DFT results

r2SCAN predicts that InAl5N5Sb in P3m1 has a mean density of states in a window of roughly ±0.4 eV centred on E_F of 0.111 states/eV per atom.
GFN1-xTB (tight binding) gives MoPtS4 in P-3m1 (-1% uniaxial strain along [0001]) a mean density of states in a window of roughly ±0.4 eV centred on E_F of 0.397 states/eV per atom.